Computed values

(211)-oriented Mo5SiSb2 surface [#140]; r2SCAN meta-GGA; surface energy 1.1 J/m2